According to LDA, rock-salt CeN has a magnetic moment of 0.0 μB/atom.
At the r2SCAN+rVV10 level, V4O7 in #2 shows a magnetic moment of 0.5 μB/atom.